Calculated properties

Si, vacancy-arsenic pair (VSi–AsSi), charge 0, spin 1/2, about Cs symmetry, nucleus: Si with 4 Si at 2.36 Å, 5.92 Å from the atom with the most spin, mean of 2 alike
functional: PBEsol on HSE06 geometries
local spin population from Voronoi analysis: 0.016 electrons